Simulation summary

Formula, Case, Method, Remark, "Energy of the oxygen vacancy filling reaction with half a molecule of F₂ (defect charge 0 unfilled and +1 filled, Fermi level at the conduction band minimum, negative if favoured) [eV]", "Energy of the oxygen vacancy filling reaction with half a molecule of F₂ (defect charge +2 unfilled and +1 filled, Fermi level at the conduction band minimum, negative if favoured) [eV]"
a-InGaZnO (In:Ga:Zn = 3:1:2) with one O atom replaced by F, "site: O, original bonds: O–In 2.07 Å, O–In 2.13 Å, O–In 2.15 Å", HSE06 (relaxed in HSE06), a learned potential made the glass; not checked against measurements; one site in one model, -5.16, -4.20